Computed values

| Formula | Space group | System | Theory | Result |
|---|---|---|---|---|
| GeSb4Se7 | P-3m1 | - | r2SCAN+rVV10 | volumetric mass density 5.84 g/cm^3; E_compound − E_competing phases 24 meV/atom; atomisation energy per atom 3.09 eV/atom |
| Ti2F | R-3m | - | DFT (r2SCAN) | volumetric mass density 4.73 g/cm^3; atomisation energy per atom 4.69 eV/atom; density of states at the Fermi level 0.761 per eV per atom |
| LaAsOS2 | P21/c | - | rev-vdW-DF2 | volumetric mass density 4.49 g/cm^3; E_compound − E_competing phases -33 meV/atom |
| In2Hf5N3 | R-3m | - | DFT (r2SCAN) | volumetric mass density 12.33 g/cm^3; E_compound − E_competing phases 16 meV/atom; atomisation energy per atom 6.37 eV/atom; density of states at the Fermi level 0.34 per eV per atom |
| CuPt-ordered GaAlAs2 | R3m | - | DFT (r2SCAN) | volumetric mass density 4.49 g/cm^3; E_compound − E_competing phases 3 meV/atom |
| KMgAsO4 | R-3 | - | DFT (r2SCAN) | volumetric mass density 3.22 g/cm^3; E_compound − E_competing phases -50 meV/atom; atomisation energy per atom 4.55 eV/atom |
| KCuTe2 | P21/c | - | r2SCAN+rVV10 | volumetric mass density 4.63 g/cm^3; E_compound − E_competing phases 76 meV/atom; atomisation energy per atom 3.02 eV/atom |
| Ba7Hg31 | P-6m2 | - | DFT (r2SCAN) | volumetric mass density 11.13 g/cm^3; E_compound − E_competing phases 7 meV/atom; atomisation energy per atom 1.15 eV/atom; density of states at the Fermi level 0.42 per eV per atom |
| TbSnO3Cl | C2/m | - | DFT (r2SCAN) | volumetric mass density 6.14 g/cm^3; E_compound − E_competing phases 32 meV/atom |
| Zn3Ta2O8 | C2/c | - | DFT (r2SCAN) | volumetric mass density 7.14 g/cm^3; E_compound − E_competing phases 0 meV/atom; atomisation energy per atom 5.72 eV/atom |
| Ti4CN | R-3m | - | DFT (r2SCAN) | volumetric mass density 4.69 g/cm^3; E_compound − E_competing phases 69 meV/atom; atomisation energy per atom 6.23 eV/atom; density of states at the Fermi level 0.88 per eV per atom |
| TaSe3 | P21/m | - | r2SCAN+rVV10 | volumetric mass density 7.94 g/cm^3; E_compound − E_competing phases -52 meV/atom; atomisation energy per atom 4.87 eV/atom; density of states at the Fermi level 0.15 per eV per atom |
| Sr2AgGe3 | Fmmm | - | DFT (r2SCAN) | volumetric mass density 5.49 g/cm^3; E_compound − E_competing phases -50 meV/atom; atomisation energy per atom 3.62 eV/atom; density of states at the Fermi level 0.14 per eV per atom |
| Rh2GeAs | Pmc21 | - | DFT (r2SCAN) | volumetric mass density 9.57 g/cm^3; E_compound − E_competing phases -24 meV/atom; atomisation energy per atom 5.01 eV/atom; density of states at the Fermi level 0.16 per eV per atom |
| Ca7ZnTa32O88 | P312 | no spin | DFT (r2SCAN) | volumetric mass density 7.63 g/cm^3; atomisation energy per atom 7.24 eV/atom |
| ZrSnO3 | R-3 | - | r2SCAN+rVV10 | volumetric mass density 4.97 g/cm^3; E_compound − E_competing phases 165 meV/atom; atomisation energy per atom 6.30 eV/atom |
| Ta3Pt | Pm-3n | - | DFT (r2SCAN) | volumetric mass density 17.80 g/cm^3; atomisation energy per atom 7.85 eV/atom; density of states at the Fermi level 1.227 per eV per atom |
| Th2Co2Tl | P4/mbm | - | DFT (r2SCAN) | volumetric mass density 12.44 g/cm^3; E_compound − E_competing phases 52 meV/atom; atomisation energy per atom 4.83 eV/atom; density of states at the Fermi level 0.76 per eV per atom |
| Ni6O7 | P-1 | - | DFT (r2SCAN) | volumetric mass density 6.32 g/cm^3; E_compound − E_competing phases 49 meV/atom; atomisation energy per atom 4.78 eV/atom |
| KCu2NbSe4 | Ama2 | - | DFT (r2SCAN) | volumetric mass density 4.56 g/cm^3; E_compound − E_competing phases -2 meV/atom; atomisation energy per atom 4.02 eV/atom |
| ordered CeSe0.5S0.5 | P4/mmm | - | DFT (r2SCAN) | volumetric mass density 6.25 g/cm^3; E_compound − E_competing phases 22 meV/atom; atomisation energy per atom 5.59 eV/atom; density of states at the Fermi level 0.91 per eV per atom |
| NiZr24W7N48 | Cm | - | DFT (r2SCAN) | volumetric mass density 7.03 g/cm^3; atomisation energy per atom 6.68 eV/atom |
| Hf3ZrO | Cm | - | DFT (r2SCAN) | volumetric mass density 11.49 g/cm^3; E_compound − E_competing phases 59 meV/atom; atomisation energy per atom 6.67 eV/atom; density of states at the Fermi level 0.53 per eV per atom |
| Pd7TlGe2 | I4/mmm | - | DFT (r2SCAN) | volumetric mass density 11.07 g/cm^3; E_compound − E_competing phases 12 meV/atom; atomisation energy per atom 4.26 eV/atom; density of states at the Fermi level 0.29 per eV per atom |